Simulation summary

1. Ba2NiF6 in I4/mmm: r2SCAN+U shifted to the HSE06 gap refractive index at 589 nm (E ⊥ c) 1.60, index of refraction along c at a wavelength of 589 nm 1.59